Calculated properties

GaInSSe (space group P63mc, No. 186), +1.5% [1-100]/[0001] shear strain / rVV10 / elastic strain energy 0.141 meV atom⁻¹ / stress in shear 0.114 GPa
SnCeO4 (space group P4/mmm, No. 123), biaxially strained by -3% in the (001) plane / r2SCAN+D3(BJ)-ATM / elastic strain energy 33.56 meV atom⁻¹ / mean in-plane stress σ_∥ (positive = tensile) -15.36 GPa